DFT results

Formula  Space group  Case  Functional  Static permittivity
CuPN₂  #122  under biaxial strain of -2.4% in the (110) plane, other dimensions fixed  DFT (r2SCAN)  9.9
Tl3VSe4  I-43m  -  DFT (r2SCAN)  21.6